Calculated properties

CrNi4Cu2Si in I4/mmm, #139 by PBE -> largest atomic moment 2.64 μB, magnetisation 0.46 T, size of the spin polarisation at Fermi level 64 %, lead of parallel spins over the best other order 78 meV per magnetic atom
Tl2ThCl6 in P21/c, #14 by PBE -> formation energy -1.75 eV per atom
K2WO4 in Fd-3m by r²SCAN -> magnetic moment 0.00 μB per atom
V4Mo2O13 in C2/m, #12 by r²SCAN -> largest atomic moment 0.76 μB, magnetisation 0.30 T, size of the spin polarisation at Fermi level 66 %, lead of parallel spins over the best other order 7 meV per magnetic atom